With PBEsol, we obtain for orthorhombic TbTl9 (Cmmm, #65) a full-QHA αV/3 at room temperature (PBEsol) of 37.4 ppm/K, a PBEsol percentage of the other modes' thermal expansion cancelled at room temperature by phonons that stiffen on expansion of 0.0 % and an adiabatic temperature rise per unit pressure at room temperature (PBEsol) of 16.0 K/GPa.
With PBEsol, we obtain for hexagonal TbPdP (P63/mmc, #194) a full-QHA αV/3 at room temperature (PBEsol) of 10.3 ppm/K and a PBEsol percentage of the other modes' thermal expansion cancelled at room temperature by phonons that stiffen on expansion of 5 %.